Computed values

r2SCAN+U+rVV10 run on Cs2VI2Br4 (I4/mmm) finished: magnetic moment on the vanadium atom = 1.12 μB, magnetic moment on the iodine atom = -0.03 μB, magnetic moment on the bromine atom = -0.03 μB
r²SCAN run on Sc5Ir4Cu (P4/mmm) finished: interband contribution to ε2 at 3 eV = 7.7, interband contribution to ε2 at 5 eV = 17
r2SCAN+rVV10 run on MnGeSe3 (R-3) finished: bulk modulus B0 = 37 GPa
r²SCAN run on Li5SbSe4 (Immm) finished: electron effective mass = 0.40 m_e